Ru4RhNi (P3m1, No. 156), (11-20) slab, 4.0 Å film | HSE06 | work function 4.4 eV